Calculated properties

compound; case; method; remark; ¹⁷O quadrupolar coupling constant C_Q [MHz]; asymmetry η_Q of the quadrupole coupling tensor
amorphous In-Ga-Zn oxide (In:Ga:Zn = 3:1:2); "O atom (bonded to 1 In, 1 Ga and 1 Zn; 2.51 Å from the defect) at interstitial H (charge +1; as a hydroxyl; nearest metals Zn at 2.4 Å, Zn at 2.5 Å, Zn at 2.7 Å, Zn at 2.8 Å and Ga at 3.1 Å)"; r2SCAN; "such values missed their lab check; a learned potential made the glass"; 4.84; 0.14